near-interface Ga vacancy, SiO2 on (1-100) GaN, interface 2, 3.4 Å into GaN, 4×N coordination by HSE06 (remark: one site in one model; this method missed its lab check) → vertical CTL from q = -2 to q = -3 with respect to the GaN VBM 3.41 eV, lattice relaxation energy following the vertical -2 → -3 transition 0.86 eV, vertical CTL from q = -3 to q = -2 with respect to the GaN VBM 1.90 eV, lattice relaxation energy following the vertical -3 → -2 transition 0.65 eV, mass-weighted displacement ΔQ between charge states -2 and -3 2.2 amu^½ Å